According to r²SCAN, trigonal Sc3GeTe2 (space group P-3m1, trigonal) has an average DOS within approximately ±0.2 eV of the Fermi level of 0.424 states/eV per atom, an orientationally averaged unscreened plasma frequency of 3.563 eV, an unscreened plasma energy in the basal plane of 3.617 eV, an intraband plasma energy for polarisation parallel to the c axis of 3.451 eV, a directionally averaged resistivity–mean free path product of 21.33 10⁻¹⁶ Ω m² and a (ρλ)_ab of 20.78 10⁻¹⁶ Ω m².